Computed values

* MnFe3Ni12 (space group P4/mmm), +0.5% uniaxial strain along [110]: DFT (r2SCAN) volume 11.0 Å³ per atom
* CaZn2O3 (space group Immm), at 10 GPa: DFT (PBEsol) volume 10.7 Å³ per atom